First-principles data

According to r²SCAN+rVV10, IrN3F3 in P212121 has a bulk modulus of 21 GPa.

According to LDA, Hf6Cd4Tl2N3 in C2/m has a bulk modulus of 132 GPa.

According to r²SCAN+U, LiLa7Ni8O16(O2)8 in P1 has a bulk modulus of 91 GPa.

At the r2SCAN level, Mn4SiB4 in Immm, #71 shows a bulk modulus of 219 GPa.

According to r²SCAN+rVV10, Mg2SiTe4 in I-4, #82 has a bulk modulus of 31 GPa.

According to r²SCAN+rVV10, Bi3Mn2SbSeS7 in Cm, #8 has a bulk modulus of 36 GPa.

At the r²SCAN+rVV10 level, InAlWO6 in P321 shows a bulk modulus of 198 GPa.

According to r²SCAN+rVV10, intermetallic Sc3Ta3Os8Sn2 in Pm-3m, #221 has a bulk modulus of 252 GPa.

At the r2SCAN level, ZnMoN2 (zinc molybdenum nitride) in P63/mmc, #194 shows a bulk modulus of 276 GPa.

According to r²SCAN+rVV10, Rb2CuAlAs2 (rubidium copper aluminum arsenide) in Ibam, #72 has a bulk modulus of 28 GPa.

According to r2SCAN, Y2Mg3N4 (yttrium magnesium nitride) in P63/mmc, #194 has a bulk modulus of 138 GPa.

According to r2SCAN, Au4Ge3P5 in P1, #1 has a bulk modulus of 90 GPa.